Calculated properties

When CdPbF6 in R-3 ((0001) biaxial strain, ε = +3%) is calculated with r²SCAN, the E(ε) − E(0) is 1.148 meV atom⁻¹ and the mean in-plane normal stress in the tension-positive convention is 0.347 GPa.
When Al4AsSb3 in P-4m2 (uniaxial strain ε = -2% along [100]) is calculated with GGA-PBEsol, the E(ε) − E(0) is 2.980 meV atom⁻¹ and the σ (uniaxial, tension positive) is -1.720 GPa.
We ran r2SCAN+D3(BJ) on Zn2SeTe in P-4m2 (+1.5% uniaxial strain along [001], other dimensions held) and found that its E(ε) − E(0) is 1.481 meV atom⁻¹ and its σ (uniaxial, tension positive) is 1.164 GPa.
We ran rVV10 on LaFClI in R3m ((0001) biaxial strain, ε = +1.5%) and found that its E(ε) − E(0) is 4.526 meV atom⁻¹ and its mean in-plane normal stress in the tension-positive convention is 1.702 GPa.
When Y3Ru2Ni in P4/mmm ((110) biaxial strain, ε = -1%) is calculated with HSE, the E(ε) − E(0) is 2.422 meV atom⁻¹ and the mean in-plane normal stress in the tension-positive convention is -2.028 GPa.
When HfTi4S10 in C2/m ((001) biaxial strain, ε = -1.6%) is calculated with r2SCAN+rVV10, the E(ε) − E(0) is 3.701 meV atom⁻¹ and the mean in-plane normal stress in the tension-positive convention is -1.877 GPa.
We ran PET-MAD-S 1.6 (machine-learned potential) on Ru2Rh4In5Ga in I4mm (uniaxial [110] strain of +3%, laterally clamped) and found that its E(ε) − E(0) is 9.302 meV atom⁻¹ and its σ (uniaxial, tension positive) is 5.974 GPa.
When α-PbO2-type germania in Pbcn (+3.6% shear, axes [001] and [010]) is calculated with GGA-PBEsol, the E(ε) − E(0) is 4.634 meV atom⁻¹ and the shear stress is 4.460 GPa.
When BeHg3S4 in I-42m ((001) biaxial strain, ε = -1%) is calculated with r2SCAN+D3(BJ)-ATM, the E(ε) − E(0) is 0.923 meV atom⁻¹ and the mean in-plane normal stress in the tension-positive convention is -0.672 GPa.
When In4AsSb3 in Pmm2 ((001) in-plane biaxial strain of +2%, no out-of-plane cell relaxation) is calculated with r²SCAN, the E(ε) − E(0) is 8.170 meV atom⁻¹ and the mean in-plane normal stress in the tension-positive convention is 1.853 GPa.
When Li2RaGeSe4 in I-42m ((001) biaxial strain, ε = +0.8%) is calculated with GGA-PBEsol, the E(ε) − E(0) is 0.694 meV atom⁻¹ and the mean in-plane normal stress in the tension-positive convention is 0.530 GPa.
We ran GGA-PBEsol on In4Al2PSb5 in P3m1 ((0001) biaxial strain, ε = -3%) and found that its E(ε) − E(0) is 18.44 meV atom⁻¹ and its mean in-plane normal stress in the tension-positive convention is -3.288 GPa.
When Sn3Pb2Si3 in P3m1 ((10-10) biaxial strain, ε = +0.5%) is calculated with GGA-PBEsol, the E(ε) − E(0) is 0.487 meV atom⁻¹ and the mean in-plane normal stress in the tension-positive convention is 0.511 GPa.
We ran PBEsol+D3(BJ) on GaAlSeS in P3m1 ((0001) in-plane biaxial strain of -3%, no out-of-plane cell relaxation) and found that its E(ε) − E(0) is 18.77 meV atom⁻¹ and its mean in-plane normal stress in the tension-positive convention is -4.755 GPa.
We ran rSCAN on Ge5Si in I-4m2 ((001) biaxial strain, ε = +0.8%) and found that its E(ε) − E(0) is 1.206 meV atom⁻¹ and its mean in-plane normal stress in the tension-positive convention is 1.157 GPa.
When Li4NCl in R-3m ((0001) biaxial strain, ε = +0.5%) is calculated with rev-vdW-DF2, the E(ε) − E(0) is 0.208 meV atom⁻¹ and the mean in-plane normal stress in the tension-positive convention is 0.514 GPa.
We ran GGA-PBEsol on tetragonal strontium molybdate ((100) biaxial strain, ε = +1.5%) and found that its E(ε) − E(0) is 2.037 meV atom⁻¹ and its mean in-plane normal stress in the tension-positive convention is 1.498 GPa.
When B2NP in I-42d (uniaxial strain ε = +1% along [100]) is calculated with GFN1-xTB (tight binding), the E(ε) − E(0) is 1.081 meV atom⁻¹ and the σ (uniaxial, tension positive) is 3.998 GPa.
When NaFeS3 in R-3 ((0001) biaxial strain, ε = +2%) is calculated with vdW-DF3-opt1, the E(ε) − E(0) is 5.965 meV atom⁻¹ and the mean in-plane normal stress in the tension-positive convention is 2.479 GPa.
When MoSSe in Cm ((100) in-plane biaxial strain of +2.25%, no out-of-plane cell relaxation) is calculated with rVV10, the E(ε) − E(0) is 13.83 meV atom⁻¹ and the mean in-plane normal stress in the tension-positive convention is 4.728 GPa.
When Ba3OS2 in P-3m1 (uniaxial [1-100] strain of +2.4%, laterally clamped) is calculated with mBEEF, the E(ε) − E(0) is 2.664 meV atom⁻¹ and the σ (uniaxial, tension positive) is 1.430 GPa.
We ran GGA-PBEsol on antifluorite lithium telluride in Fm-3m ((001) in-plane biaxial strain of -1.5%, no out-of-plane cell relaxation) and found that its E(ε) − E(0) is 2.092 meV atom⁻¹ and its mean in-plane normal stress in the tension-positive convention is -1.032 GPa.
We ran PET-OMat-S (machine-learned potential) on GaAl6P4As3 in R3m ((11-20) biaxial strain, ε = +2%) and found that its E(ε) − E(0) is 8.321 meV atom⁻¹ and its mean in-plane normal stress in the tension-positive convention is 3.018 GPa.
When Rb3TeF in Pm-3m ((001) biaxial strain, ε = +2%) is calculated with GGA-PBEsol, the E(ε) − E(0) is 3.143 meV atom⁻¹ and the mean in-plane normal stress in the tension-positive convention is 0.831 GPa.
When AlB3N4 in Pm (-1% uniaxial strain along [001]) is calculated with rev-vdW-DF2, the E(ε) − E(0) is 0.756 meV atom⁻¹ and the σ (uniaxial, tension positive) is -3.024 GPa.
When lithia in P42/mnm (uniaxial [100] strain of +1.5%, laterally clamped) is calculated with vdW-DF-C09, the E(ε) − E(0) is 0.548 meV atom⁻¹ and the σ (uniaxial, tension positive) is 1.140 GPa.
When silicon carbide in I212121 ((001) in-plane biaxial strain of +1%, no out-of-plane cell relaxation) is calculated with r²SCAN, the E(ε) − E(0) is 2.777 meV atom⁻¹ and the mean in-plane normal stress in the tension-positive convention is 4.061 GPa.
We ran GGA-PBEsol on Ga3AlN2P2 in Cm (uniaxial strain ε = -0.75% along [010]) and found that its E(ε) − E(0) is 0.498 meV atom⁻¹ and its σ (uniaxial, tension positive) is -1.326 GPa.
We ran PET-OMat-S (machine-learned potential) on AlBN2 in P-4m2 (uniaxial strain ε = -3% along [100]) and found that its E(ε) − E(0) is 13.16 meV atom⁻¹ and its σ (uniaxial, tension positive) is -17.34 GPa.
We ran LDA on HfPtSi in F-43m (uniaxial [001] strain of +2%, laterally clamped) and found that its E(ε) − E(0) is 5.455 meV atom⁻¹ and its σ (uniaxial, tension positive) is 4.820 GPa.
We ran PET-OMAD-S (machine-learned potential) on Cs2RbTlCl4 in I4/mmm (uniaxial [001] strain of +2%, laterally clamped) and found that its E(ε) − E(0) is 1.594 meV atom⁻¹ and its σ (uniaxial, tension positive) is 0.644 GPa.
When Cd4Zn3S6Se in R3m ((0001) in-plane biaxial strain of +1%, no out-of-plane cell relaxation) is calculated with SevenNet-l3i5 (machine-learned potential), the E(ε) − E(0) is 1.810 meV atom⁻¹ and the mean in-plane normal stress in the tension-positive convention is 1.181 GPa.